DFT results

LAK on r²SCAN geometries gives an O atom (bonded to 1 Ga and 2 Zn; to 1 In, 1 Ga and 2 Zn without the defect; 3.07 Å from the defect) at an O vacancy holding one H (charge +1; as H on metal; the missing O was bonded to 1 In, 1 Ga and 2 Zn; nearest metals Zn at 1.9 Å, Zn at 2.0 Å, Ga at 2.4 Å, In at 2.4 Å and Zn at 2.9 Å) in amorphous In-Ga-Zn oxide (In:Ga:Zn = 1:3:6) (remark: such values missed their lab check; a learned potential made the glass) a NQCC C_Q for ¹⁷O of 4.67 MHz.

r2SCAN gives an O atom (bonded to 3 Ga at 1.82 to 1.94 Å) in amorphous Ga2O3 (defect-free, quenched sample 5) (remark: such values missed their lab check; a learned potential made the glass) a NQCC C_Q for ¹⁷O of 5.57 MHz and an asymmetry parameter η of the electric field gradient tensor of 0.40.

r2SCAN predicts that an O atom (bonded to 1 In, 2 Ga and 1 Zn; 2.80 Å from the defect) at an O vacancy holding one H (charge +1; as H on metal; the missing O was bonded to 2 In and 1 Ga; nearest metals Ga at 1.9 Å, In at 1.9 Å, In at 2.5 Å, Ga at 2.9 Å and Zn at 3.0 Å) in amorphous mixed oxide of indium, gallium and zinc in the atomic proportions 2:3:1 (remark: such values missed their lab check; a learned potential made the glass) has a NQCC C_Q for ¹⁷O of 3.14 MHz and an asymmetry parameter η of the electric field gradient tensor of 0.39.

r2SCAN predicts that an O atom (bonded to 2 In and 2 Ga; 3.87 Å from the defect) at an O vacancy holding one H (charge -1; as H on metal; the missing O was bonded to 3 In and 1 Ga; nearest metals Ga at 1.5 Å, In at 2.4 Å, In at 2.4 Å, In at 2.5 Å and Ga at 3.6 Å) in In-Ga-O in the amorphous phase (In:Ga at. ratio 1:1) (remark: such values missed their lab check; a learned potential made the glass; it may ionize in a larger cell; metals trap two of the electrons, and in HSE06 such forms are almost never as stable as charge +1) has a NQCC C_Q for ¹⁷O of 4.05 MHz and an asymmetry parameter η of the electric field gradient tensor of 0.19.

HSE06 on r²SCAN geometries gives an O atom (bonded to 2 In and 2 Ga; 2.52 Å from the defect) at an O vacancy holding one H (charge -1; as H on metal; the missing O was bonded to 2 In and 1 Ga; nearest metals Ga at 1.5 Å, In at 2.0 Å, In at 2.6 Å, In at 3.2 Å and Ga at 3.2 Å) in amorphous In-Ga oxide (In:Ga = 2:1) (remark: such values missed their lab check; a learned potential made the glass; it may ionize in a larger cell; metals trap two of the electrons, and in HSE06 such forms are almost never as stable as charge +1) a NQCC C_Q for ¹⁷O of -2.40 MHz.

HSE06 on r²SCAN geometries gives an O atom (bonded to 1 In and 3 Zn; 3.34 Å from the defect) at an O vacancy holding two H (charge 0; as two H on metals; the missing O was bonded to 4 Zn; nearest metals Zn at 1.7 Å, Zn at 2.0 Å, Zn at 2.5 Å, Zn at 3.1 Å and Zn at 3.4 Å) in In-Zn-O in the amorphous phase (In:Zn at. ratio 1:3) (remark: such values missed their lab check; a learned potential made the glass; includes a lasting rearrangement of the glass) a NQCC C_Q for ¹⁷O of 3.34 MHz.

HSE06 on r²SCAN geometries predicts that an O atom (bonded to 2 In and 1 Ga; 2.93 Å from the defect) at an O vacancy (charge 0; the missing O was bonded to 2 Ga and 1 Zn; nearest metals Ga at 1.6 Å, Zn at 1.7 Å, Ga at 2.2 Å, Ga at 2.6 Å and In at 3.3 Å) in amorphous mixed oxide of indium, gallium and zinc in the atomic proportions 1:4:1 (remark: such values missed their lab check; a learned potential made the glass) has a NQCC C_Q for ¹⁷O of 6.35 MHz.

HSE06 on r²SCAN geometries gives an O atom (bonded to 1 In and 2 Ga; 2.45 Å from the defect) at interstitial H (charge -1; as H on metal; nearest metals Ga at 1.6 Å, Ga at 2.0 Å, Ga at 2.9 Å, Ga at 3.0 Å and In at 3.1 Å) in In-Ga-O in the amorphous phase (In:Ga at. ratio 1:2) (remark: such values missed their lab check; a learned potential made the glass; usually not the lowest form at this charge) a NQCC C_Q for ¹⁷O of 5.22 MHz.

HSE06 on r²SCAN geometries gives an O atom (neighbours Ga at 1.83 Å (which has 4 O), Ga at 1.86 Å (4 O), Ga at 1.99 Å (5 O); 2.38 Å from the defect) at an O vacancy holding one H (charge +1; as H on metal; the missing O was bonded to 3 Ga; nearest metals Ga at 1.7 Å, Ga at 2.3 Å, Ga at 2.5 Å, Ga at 2.9 Å and Ga at 3.3 Å) in amorphous Ga-Zn oxide (Ga:Zn = 5:1) (remark: such values missed their lab check; a learned potential made the glass) a NQCC C_Q for ¹⁷O of 5.78 MHz and an asymmetry parameter η of the electric field gradient tensor of 0.62.

LAK on r²SCAN geometries predicts that an O atom (bonded to 1 Ga and 2 Zn; 3.58 Å from the defect) at interstitial H (charge +1; as a hydroxyl; nearest metals Zn at 2.4 Å, Ga at 2.4 Å, Zn at 2.5 Å, Zn at 2.7 Å and Ga at 2.9 Å) in amorphous Ga-Zn oxide (Ga:Zn = 1:2) (remark: such values missed their lab check; a learned potential made the glass) has a NQCC C_Q for ¹⁷O of 5.33 MHz.

HSE06 on r²SCAN geometries gives an O atom (bonded to 1 In, 1 Ga and 1 Zn; 3.05 Å from the defect) at an O vacancy (charge 0; the missing O was bonded to 2 In and 1 Ga; nearest metals In at 1.6 Å, Ga at 1.7 Å, In at 2.4 Å, Zn at 3.3 Å and In at 3.6 Å) in amorphous mixed oxide of indium, gallium and zinc in the atomic proportions 5:1:6 (remark: such values missed their lab check; a learned potential made the glass; it may ionize in a larger cell) a NQCC C_Q for ¹⁷O of 4.60 MHz.

LAK on r²SCAN geometries gives an O atom (bonded to 2 In and 2 Ga; 2.73 Å from the defect) at an O vacancy holding one H (charge -1; as H on metal; the missing O was bonded to 1 In, 1 Ga and 2 Zn; nearest metals Ga at 1.8 Å, Zn at 2.1 Å, In at 2.4 Å, Zn at 2.7 Å and Ga at 3.2 Å) in amorphous In-Ga-Zn oxide (In:Ga:Zn = 3:2:1) (remark: such values missed their lab check; a learned potential made the glass; it may ionize in a larger cell; metals trap two of the electrons, and in HSE06 such forms are almost never as stable as charge +1) a NQCC C_Q for ¹⁷O of -3.22 MHz.